Pt3Ga2Si4 (P-3m1), (01-13) surface by r2SCAN => work function 4.71 eV
Mn5O4 (Cm) by r2SCAN => shear modulus 45 GPa, Young's modulus 121 GPa
CoIn2 (Fddd) by r2SCAN => energy of formation 0.04 eV per atom
Na7EuGa6AlGe5O24(BH4)2 (P1) by r2SCAN (remark: the magnetic order is undecided) => net moment 0.13 μB per atom
LiSr2Zn2As3 (P63/mmc) by r2SCAN+rVV10 => density 4.96 g/cm³, energy above competing phases 14 meV/atom, cohesive energy 3.21 eV/atom
Mn3Fe9Sn8 (R-3m), (10-11) facet by r2SCAN => work function 4.35 eV
Mn2Ga3Se6 (C2/m) by r2SCAN+rVV10 => largest atomic moment 4.31 μB, magnetisation 0.00 T, lead of parallel spins over the best other order -55 meV per magnetic atom
inverse spinel CuGa2O4 (Imma) by HSE06 (remark: the magnetic order is undecided) => largest atomic moment 0.76 μB, magnetisation 0.00 T, lead of parallel spins over the best other order 0.0 meV per magnetic atom
UO2(SO4) (P21/c) by r2SCAN+rVV10 => density 5.13 g/cm³, energy above competing phases -74 meV/atom, cohesive energy 5.65 eV/atom [experimental value: UO2(SO4) (phase not stated): density = 5.24 g/cm³]
Hf6Ti3C2N6 (P-31m) by r2SCAN => density 10.97 g/cm³, energy above competing phases 86 meV/atom, cohesive energy 7.26 eV/atom, states at Fermi level 0.35 per eV per atom
La2AlO3N (I4mm) by r2SCAN => bulk modulus 181 GPa
ordered Sn0.5Ge0.5O2 (I41md) by r2SCAN => volume 10.7 Å³ per atom
Sc3CSb (Pm-3m) by r2SCAN+rVV10 => energy of formation -0.92 eV per atom
Li2MgSe2 (P42/nmc) by DD-r2SCANH with spin-orbit coupling => excess of the least direct gap over the band gap by DD-r2SCANH 0.00 eV
Cs2Pd3Se4 (Fmmm) by r2SCAN => volume 29.6 Å³ per atom
CsC6 (R-3m) by r2SCAN => energy of formation -0.07 eV per atom